## V₂O₅ (C2/m, No. 12), freestanding sheet, layer count 2
HSE06+D3 results
energy of cleavage: 0.3 J/m2

## LiBaBi (P63/mmc), (11-20) surface, 5.0 Å film
vdW-DF-cx results
electron affinity χ: 1.7 eV

## La₂Co₃Ir (R3̄m, No. 166)
PBEsol results
polycrystalline longitudinal sound velocity: 4.237 km/s
transverse sound velocity vt of the polycrystalline aggregate: 1.873 km/s
Debye temperature from elastic constants: 249.2 K

## Au₃Ag₂In₂(001) surface (C2/m, No. 12), 12.9 Å thin film
r2SCAN results
remark: doubtful: it includes the strain energy of another functional's geometry
specific surface energy: 0.9 J/m2